DFT results

crystal; system; functional; remark; result
the gas-phase addition OsO4 + HI → OsO3(OH)I; -; PBE0-D3(BJ)//ωB97X-D3(BJ); not checked against measurements; enthalpic barrier at 298 K from infinitely separated reactants along the singlet reaction path 69.0 kJ/mol
gas-phase abstraction pathway from BCl3 + GeH3 to BCl2 + GeH3Cl; -; PW6B95-D3(BJ)//ωB97X-D3(BJ); "the same calculation in ωB97M-V missed its lab check on activation energies; the saddle lies below the separated products"; doublet TS enthalpy relative to isolated reactants (T = 298 K) 82.9 kJ/mol
ligand redistribution WO(CH3)F3(g) + Al(CH3)3(g) → WO(CH3)2F2(g) + Al(CH3)2F(g); -; PW6B95-D3(BJ)//ωB97X-D3(BJ) (ωB97X-V for some structures); "not checked against measurements; the saddle lies below the separated products"; enthalpic barrier at 298 K from infinitely separated reactants along the singlet reaction path -56.9 kJ/mol
the gas-phase abstraction Rh(MeCp)(chd) + Cl → Rh(cyclo[C(CH2)CHCHCHCH])(chd) + HCl; chd: 1,3-cyclohexadiene; ωB97M-V//ωB97X-D3(BJ); "this method missed its lab check on activation energies; a lower saddle may exist"; doublet TS enthalpy relative to isolated reactants (T = 298 K) -46.3 kJ/mol